First-principles data

Q: What does DFT-HSE06 give for Ir2Hg5 [C2/m]?
A: The enthalpy of formation is 0.25 eV atom⁻¹.

Q: What does r2SCAN+D3(BJ) give for InGa6P5As2 [R3m] (remark: doubtful: it includes the strain energy of another functional's geometry)?
A: The enthalpy of formation is -0.45 eV atom⁻¹.

Task: estimate the PET-OMat-S (machine-learned potential) result for K2AgTlI4 [P2/m].
Answer: enthalpy of formation -1.03 eV atom⁻¹

Task: estimate the DFT-PBEsol result for Al3InPAsSb2 [Cm].
Answer: enthalpy of formation -0.22 eV atom⁻¹

Task: estimate the DFT-PBEsol result for W₃Zn₂CdGe₆ [Fmmm].
Answer: enthalpy of formation 0.40 eV atom⁻¹

Q: What does MACE-MPA-0 (machine-learned potential) give for InGa₆P₇ [Imm2]?
A: The enthalpy of formation is -0.39 eV atom⁻¹.

Q: What does rVV10 give for ordered Al₀.₂₅In₀.₇₅S₂ [Cm]?
A: The enthalpy of formation is -0.61 eV atom⁻¹.

Q: What does PBEsol+D3 give for ordered Mg₀.₄Cd₀.₄Hg₀.₂Te [Imm2]?
A: The enthalpy of formation is -0.41 eV atom⁻¹.

Q: What does DFT-PBEsol give for Mg₇S₃Te₄ [Imm2]?
A: The enthalpy of formation is -1.04 eV atom⁻¹.

Task: estimate the DFT-PBEsol result for CdV₂O₆ [Amm2].
Answer: enthalpy of formation -2.05 eV atom⁻¹

Task: estimate the DFT-r2SCAN result for K4Ca4Bi3As [I4mm].
Answer: enthalpy of formation -0.91 eV atom⁻¹

Task: estimate the SevenNet-l3i5 (machine-learned potential) result for TaNbMo2 [F-43m].
Answer: enthalpy of formation -0.08 eV atom⁻¹

Q: What does DFT-r2SCAN give for KNa₂Au₃SbP [R3m]?
A: The enthalpy of formation is -0.50 eV atom⁻¹.

Q: What does DFT-PBEsol give for TaVGa [Imma]?
A: The enthalpy of formation is -0.25 eV atom⁻¹.

Task: estimate the DFT-r2SCAN result for Lu₂PdAg [P4/mmm].
Answer: enthalpy of formation -0.64 eV atom⁻¹

Task: estimate the DFT-HSE06 result for Mg₃Rh₂Au [Cmmm] (remark: doubtful: it includes the strain energy of another functional's geometry).
Answer: enthalpy of formation -0.68 eV atom⁻¹

Q: What does SCAN give for NaCdIrH₆ [F4̄3m]?
A: The enthalpy of formation is -0.29 eV atom⁻¹.

Task: estimate the MACE-MPA-0 (machine-learned potential) result for Ti₃VC₂Si₂ [P3m1].
Answer: enthalpy of formation -0.75 eV atom⁻¹

Q: What does LAK give for InSbV₂O₈ [P2] (remark: doubtful: it includes the strain energy of another functional's geometry)?
A: The enthalpy of formation is -2.17 eV atom⁻¹.

Task: estimate the DFT-HSE06 result for Y₂C [Cmcm] (remark: doubtful: it includes the strain energy of another functional's geometry).
Answer: enthalpy of formation -0.33 eV atom⁻¹

Task: estimate the DFT-HSE06 result for IrPt7 [Fm-3m] (remark: doubtful: it includes the strain energy of another functional's geometry).
Answer: enthalpy of formation 0.04 eV atom⁻¹

Task: estimate the r2SCAN+D3(BJ) result for RbK₄AuSb₂ [R3̄m] (remark: doubtful: it includes the strain energy of another functional's geometry).
Answer: enthalpy of formation -0.61 eV atom⁻¹

Task: estimate the DFT (LDA) result for Rb₂AuBi [Cmcm] (remark: doubtful: it includes the strain energy of another functional's geometry).
Answer: enthalpy of formation -0.40 eV atom⁻¹

Q: What does optB88-vdW give for ZrPtS₃Se [Cm]?
A: The enthalpy of formation is -1.04 eV atom⁻¹.

Q: What does r2SCAN+D3(BJ) give for BaCdSnO₄ [Pmc2₁] (remark: doubtful: it includes the strain energy of another functional's geometry)?
A: The enthalpy of formation is -2.02 eV atom⁻¹.

Q: What does DFT-r2SCAN give for ordered Cs₀.₅Li₀.₅AuF₄ [Imm2]?
A: The enthalpy of formation is -1.86 eV atom⁻¹.

Task: estimate the DFT-r2SCAN result for RbKAuAs [P2₁/m].
Answer: enthalpy of formation -0.62 eV atom⁻¹

Task: estimate the DFT-PBEsol result for LuNi₄Sn [F4̄3m].
Answer: enthalpy of formation -0.43 eV atom⁻¹

Q: What does DFT-r2SCAN give for Zn₂SiTe₄ [I4̄2m]?
A: The enthalpy of formation is -0.35 eV atom⁻¹.

Q: What does DFT-HSE06 give for Ti2Pd [P4/nmm]?
A: The enthalpy of formation is -0.37 eV atom⁻¹.

Task: estimate the DFT-HSE06 result for SrNi₂Si₂ [I4/mmm].
Answer: enthalpy of formation -0.52 eV atom⁻¹

Task: estimate the DFT-HSE06 result for Ga₂PBi [I4̄2d] (remark: doubtful: it includes the strain energy of another functional's geometry).
Answer: enthalpy of formation -0.22 eV atom⁻¹